monoclinic BaInF5 (#15)
functional: r²SCAN
V/N: 14.1 Å³/atom